Computed values

Task: estimate the PBEsol result for the point defect Ag(Si) in ordered Sn₀.₅Si₀.₅O₂ (space group Cmmm) (1 out of 4).
Answer: a 6.372 Å, unit-cell edge length b 6.483 Å, length of lattice vector c 3.033 Å, average nearest-neighbor distance at the 6-coordinate dopant site 2.072 Å and relative change in volume per atom 4.917 %